Simulation summary

1. RuCu5 (C2/m), (100) face, 3.8 Å thick film: r2SCAN+SOC work function φ 4.81 eV
2. TiCoGa2 (Cmcm), (001) face, 6.2 Å thick film: PBEsol work function φ 4.24 eV
3. Ga5Ge (Cmmm), (010) face, 11.9 Å thick film: PBEsol work function φ 4.28 eV
4. LaIrIn2 (Cmcm), (001) face, 16.3 Å thick film: r²SCAN work function φ 3.92 eV